* Ba$_7$O$_{16}$PrSr$_8$ in #166: r²SCAN0 ΔE$_f$ -2.8 eV per atom
* IrNTi$_3$ in #74: PBEsol ΔE$_f$ -1.2 eV per atom
* O$_3$RhSr in #140: r2SCAN ΔE$_f$ -1.8 eV per atom
* Ag$_8$Al$_8$S$_{15}$Te in #5: r2SCAN ΔE$_f$ -0.9 eV per atom
* Be$_{35}$IrO$_{36}$ in #156: r2SCAN ΔE$_f$ -2.8 eV per atom
* Al$_{16}$O$_{64}$Si$_{16}$SnSr$_7$ in #147: r2SCAN ΔE$_f$ -3.2 eV per atom
* NbO$_{48}$Sr$_8$Ta$_{15}$ in #1: r²SCANh ΔE$_f$ -3.3 eV per atom
* Ir$_{31}$W in #221: r2SCAN ΔE$_f$ 0.0 eV per atom
* cubic barium titanate: HSE06 ΔE$_f$ -3.2 eV per atom; vs experiment: BaTiO3 (P4mm): formation enthalpy = -1659.8 kJ/mol (298 K)
* Ag2MgSnTe4 in I-4: r2SCAN ΔE$_f$ -0.4 eV per atom
* Cu$_2$GaSe$_3$ in #9: HSE06 ΔE$_f$ -0.5 eV per atom
* NiSn(BO3)2 in R-3: r²SCAN+U+rVV10 ΔE$_f$ -2.2 eV per atom
* CuNi$_4$Tb in #65: r2SCAN ΔE$_f$ -0.3 eV per atom
* Ag$_{16}$Hg$_8$S$_{24}$Se$_8$Sn$_7$V in #8: r²SCAN+rVV10 ΔE$_f$ -0.3 eV per atom
* InS$_3$Si in #162: r²SCAN+rVV10 ΔE$_f$ -0.7 eV per atom
* NaO$_7$V$_3$ in #62: r²SCAN+U ΔE$_f$ -2.4 eV per atom
* GaGe$_5$Mn$_6$Sc in #187: r2SCAN ΔE$_f$ -0.3 eV per atom
* LuNaTe$_2$ in #166: r²SCAN+rVV10 ΔE$_f$ -1.5 eV per atom
* Ca2Sb in I4/mmm: r²SCAN+rVV10 ΔE$_f$ -1.1 eV per atom
* Fe11Si5 in Pm-3m: r2SCAN ΔE$_f$ -0.2 eV per atom
* Ba15YZr4Ti12O48 in Cm: r2SCAN ΔE$_f$ -3.5 eV per atom
* In$_2$NbSe$_6$Ta$_2$ in #155: r²SCAN+rVV10 ΔE$_f$ -0.8 eV per atom
* Sc3SiSe2 in Immm: r2SCAN ΔE$_f$ -1.5 eV per atom
* GeIn$_2$MgO$_6$ in #146: r2SCAN ΔE$_f$ -2.1 eV per atom